DFT results

Formula; Case; Functional; Remark; Charge state of lowest formation energy for E_F at the WSe₂ monolayer VBM [e]; Thermodynamically stable charge state q at E_F = E_c of monolayer WSe₂ [e]
W_Hf substitutional defect near the interface of amorphous HfO₂ on 1L WSe₂; site in the amorphous HfO₂ film, 2.7 Å off interface 1, CN = 7 (O); TASK; "one site in one model; shallow levels aren't counted"; 2; 0.00